DFT results

a Si vacancy with added 4 H near the interface of SiO2 on the polar faces of 4H-SiC (0.7 Å into the 4H-SiC from interface 1, the Si face, (0001), of 4H-SiC against SiO2) was studied in HISS (remark: one site in one model; one charge is only metastable; its depth differs with its charge; the same calculation in HSE06 missed its lab check), where its (+1/0) charge transition level above the VBM of 4H-SiC equals -3.27 eV.